Within r²SCAN, the (110) face of Ru [Fm3̄m] (t_film = 4.0 Å) is found to have an electron work function of 4.36 eV. Measurements on Ru (hcp, P63/mmc) find a work function of 4.52 eV (photoelectric).